Simulation summary

At the rev-vdW-DF2 level, the reaction AlH(CH3)2* → AlH(CH3)* + CH3* on Al/Ir-terminated IrAl(110) precovered with 7.8 Cl per nm² (1.02 nm² cell) (remark: this method missed its lab check on clean surfaces' barriers; the layer rearranges into a higher form than its reference, and a lower one may exist; the saddle has no imaginary mode on a rigid slab; the surface itself rearranges; the barrier may be too low, as DFT didn't follow the whole path) shows a reverse E_a relative to isolated adsorbed products of 1.07 eV. At the rev-vdW-DF2 level, CH3CCH2 on the θ-CuAl2(101) surface terminated by Al and Cu (remark: this method missed its lab check) shows an E_form using CH4 gas and H2 gas as references of 2.54 eV. According to HSE06 on r2SCAN geometries, an O atom (bonded to 1 In and 2 Ga; 2.83 Å from the defect) at an O vacancy (charge +2; the missing O was bonded to 1 In and 2 Ga; nearest metals In at 2.4 Å, Ga at 2.9 Å, In at 3.3 Å, Ga at 3.4 Å and Ga at 3.5 Å) in amorphous ternary oxide containing indium and gallium in a mole ratio of 1 to 1 (remark: such values missed their lab check; a learned potential made the glass; includes a lasting rearrangement of the glass) has a ¹⁷O NMR quadrupolar coupling parameter C_Q of 6.46 MHz. According to r2SCAN on r2SCAN+rVV10 geometries, an As atom (bonded to 3 H, and to Hf of the surface) of intact adsorbed AsH3 on surface-fluorinated monoclinic HfO2(001) bearing 7.6 bridging fluorine atoms per square nanometer (surface concentration Γ = 0.95 nm⁻²) (remark: one of several forms of this termination; the surface is metastable, as it has a lower form) has an initial-state Bader charge of As (no core hole) of 0.71 e, an atoms-in-molecules (AIM) charge on As with the core vacancy present and its charge counted of 0.52 e and a change in adsorbate Bader electron population from the ground state to the core-hole state (overestimates electron transfer) of 0.17.